Calculated properties

| Crystal | System | Functional | Remark | Result |
|---|---|---|---|---|
| AlSb (F-43m) at 6.25% Te occupancy of the Sb site (1.1×10²¹ Te atoms per cm³) | ordered doping with neutral centers, lattice parameters constrained to undoped r2SCAN+rVV10 values, excluding spin-orbit coupling | HSE06 on r²SCAN geometries | not checked against measurements | shift of the valence band edge on doping (aligned at the host's cores) -0.105 eV; spectral weight kept by the valence band edge 97 %; share of the valence band edge on Te 2.7 %; shift of the conduction band edge on doping (aligned at the host's cores) -0.113 eV; spectral weight kept by the conduction band edge 91 %; share of the conduction band edge on Te 6.5 % |
| Hf-doped Zn2SnO4 (P4122) with 3.12% of the Zn sites substituted (7.7×10²⁰ cm⁻³) | ordered neutral dopants, site CN = 6 (O neighbors), undoped-host lattice (r2SCAN), w/o SOC | LAK on r²SCAN geometries | not checked against measurements | shift of the valence band edge on doping (aligned at the host's cores) -0.013 eV; spectral weight kept by the valence band edge 86 %; share of the valence band edge on Hf 0.0 %; shift of the conduction band edge on doping (aligned at the host's cores) -0.051 eV; spectral weight kept by the conduction band edge 99 %; share of the conduction band edge on Hf 0.7 % |